Computed values

| compound | symmetry | system | functional | remark | net moment [μB per atom] |
|---|---|---|---|---|---|
| trigonal U2SbN2 | P-3m1 | - | HSE12 | - | 0.64 |
| tetragonal holmium polonide (HoPo) | I4/mmm | (001)-plane biaxial strain: +1% | LDA | - | 0.00 |
| rhombohedral Pd3Ru2Co | R32 | - | HSE06 | - | 1.30 |
| tetragonal Au2GdGe2 | I4/mmm | - | BEEF-vdW | - | 1.38 |
| rhombohedral Sn2NiMgO6 | R3 | FM ordering | TASK | - | 0.20 |
| orthorhombic CuUKS3 | Cmcm | ε_[001] = +1%, uniaxial | AM05 | - | 0.33 |
| CoIrAl | F-43m | spins up-up-down | rVV10 | - | 0.24 |
| Mn2FeGe3 | Cmmm | - | HSE06 | - | 1.63 |
| trigonal Cu3Ag4Co | P3m1 | +1.5% biaxial strain in (10-10), no Poisson relaxation | PBEsol | - | 0.21 |
| ScMnRuGe2 | I-4m2 | - | OFR2 | - | 0.56 |
| orthorhombic CrIrAl2O8 | Cmmm | - | r2SCAN | - | 0.25 |
| tetragonal Ir9CrV2 | P4/mmm | - | HSE06 | - | 0.18 |
| hexagonal AlCo5 | P-62m | (0001)-plane biaxial strain: -2% | PBEsol+SOC | - | 1.08 |
| trigonal Rh2SrO6 | P-31m | - | WC | - | 0.05 |
| rhombohedral GdOH | R-3m | - | r2SCAN | - | 2.33 |
| CaCoF5 | Immm | - | PBEsol | doubtful: it relaxed to a cell whose proportions differ from the given one's by over 8% | 0.00 |